Mn3O4 (space group I41/amd) by DFT (PBE) → calculated widest gap near the Fermi level 0.460 eV, calculated gap between filled and empty levels 0.460 eV
PtPdGeSi (space group Pmc21), (010) surface, 6.2 Å film by DFT (PBE) → density of states within about 0.2 eV of the Fermi level 0.519 states/eV per atom
TlInP2S7 (space group C2), As substituting for P, 1 in 6 by DFT (PBE) → calculated widest gap near the Fermi level 1.749 eV, calculated gap between filled and empty levels 1.749 eV
2H-InAs, (101̄0) surface, thickness t = 3.7 Å by HSE06+D3(BJ) → electron affinity 3.4 eV [lab value: InAs (cubic, F-43m): electron affinity 4.9 eV]
monoclinic GaTe, nanosheet, 2-layer stack by PBE+D3(BJ) (remark: doubtful: the k-mesh, or the interpolation on it, may be too coarse) → ionization potential 4.8 eV [lab value: GaTe (C2/m): ionisation energy 4.95 eV]
AlBNAs (space group Cm, #8), (010) surface, thickness t = 3.9 Å by DFT (r2SCAN) → work function 4.3 eV
SiWO₄ (space group Cmmm, #65), (100) surface, thickness t = 6.4 Å by DFT (PBEsol) → electron affinity 4.8 eV
Cu₂Ni (space group Fm3̄m, #225) by DFT (r2SCAN) → volume 13 Å³ per atom